Computed values

According to HSE06 hybrid DFT, K4Ti3S14 (C2/c) has a calculated E$_{gap}$ of 2.18 eV.
According to HSE06 hybrid DFT, MgBe2F6 (P1) has a calculated E$_{gap}$ of 9.76 eV.
According to r2SCAN meta-GGA, Cu$_{4}$SrSe$_{4}$ (No. 166) has a calculated E$_{gap}$ of 0.00 eV.
At the DD-r2SCANH with spin-orbit coupling level, CrAg$_{2}$O$_{4}$ (No. 62) shows a calculated E$_{gap}$ of 2.47 eV. Experiment gives CrAg2O4 (Pnma) a band gap of 1.8 eV.
According to r2SCAN meta-GGA, BaMgGe (Pnma) has a calculated E$_{gap}$ of 0.27 eV.
According to HSE06 hybrid DFT, Ge2As2Te5 (P-3m1) has a calculated E$_{gap}$ of 0.49 eV.
At the HSE06 hybrid DFT level, elpasolite LaNaCs$_{2}$Br$_{6}$ shows a calculated E$_{gap}$ of 5.51 eV.
According to HSE06 hybrid DFT, GaNaOSe (No. 176) has a calculated E$_{gap}$ of 3.64 eV.
According to HSE06 hybrid DFT, Tl$_{2}$O (No. 166) has a calculated E$_{gap}$ of 0.76 eV.
At the HSE06 hybrid DFT level, TlLiRb$_{2}$F$_{6}$ (No. 225) shows a calculated E$_{gap}$ of 5.50 eV.
According to r2SCAN meta-GGA, Y2Rh3Si (R-3m) has a calculated E$_{gap}$ of 0.00 eV.
At the HSE06 hybrid DFT level, TlCsF$_{3}$ (No. 225) shows a calculated E$_{gap}$ of 3.19 eV.
According to HSE06 hybrid DFT, CuAl4As3Se2 (I-4m2) has a calculated E$_{gap}$ of 1.89 eV.
According to r2SCAN meta-GGA, Cs3AgP4O12 (P1) has a calculated E$_{gap}$ of 3.56 eV.
At the HSE06 hybrid DFT level, CsGeIBr2 (Cmcm) shows a calculated E$_{gap}$ of 1.07 eV.
At the HSE06 hybrid DFT level, TlGe$_{3}$AsSe$_{5}$ (No. 1) shows a calculated E$_{gap}$ of 1.62 eV.
At the GW (G₀W₀@r2SCAN) level, Mg3P2 (P-3m1) shows a calculated E$_{gap}$ of 2.27 eV. In experiments on Mg3P2 (Ia-3), the band gap is 1.6 eV (approximate value).
At the r2SCAN+rVV10 level, CuRhLiSb (No. 216) shows a calculated E$_{gap}$ of 0.00 eV.
According to HSE06 hybrid DFT, MgK$_{4}$Sb$_{2}$ (No. 166) has a calculated E$_{gap}$ of 1.18 eV.
According to r2SCAN meta-GGA, Mn2In2O7 (Fd-3m) has a calculated E$_{gap}$ of 1.35 eV.
At the HSE06 hybrid DFT level, InOCl (No. 59) shows a calculated E$_{gap}$ of 3.81 eV.
At the an optimally tuned hybrid level, Li$_{4}$CN$_{2}$F$_{2}$ (No. 12) shows a calculated E$_{gap}$ of 7.71 eV.
At the HSE06 hybrid DFT level, scheelite CrCaO$_{4}$ shows a calculated E$_{gap}$ of 3.58 eV.
At the r2SCAN meta-GGA level, ZnCa$_{2}$PN (No. 123) shows a calculated E$_{gap}$ of 0.00 eV.
According to DD-r2SCANH with spin-orbit coupling, Ag$_{2}$BaSiS$_{4}$ (No. 121) has a calculated E$_{gap}$ of 2.50 eV. Measurements on it find a band gap of 2.2 eV (tetragonal).
According to HSE06 hybrid DFT, Al$_{2}$BiSe$_{4}$ (No. 126) has a calculated E$_{gap}$ of 3.02 eV.
At the GW (G₀W₀@r2SCAN) level, ZnLiBO$_{3}$ (No. 15) shows a calculated E$_{gap}$ of 6.87 eV.
According to r2SCAN meta-GGA, Ag$_{3}$BaSb$_{2}$ (No. 164) has a calculated E$_{gap}$ of 0.00 eV.
At the HSE06 hybrid DFT level, CuRb$_{2}$SbCl$_{6}$ (No. 225) shows a calculated E$_{gap}$ of 1.63 eV.
At the HSE06 hybrid DFT level, TaKSeF$_{4}$ (No. 36) shows a calculated E$_{gap}$ of 4.33 eV.
At the r2SCAN meta-GGA level, ZrGeO4 (I41/a) shows a calculated E$_{gap}$ of 4.59 eV.
According to r2SCAN+rVV10, Ca2PbBr6 (P-31m) has a calculated E$_{gap}$ of 4.07 eV.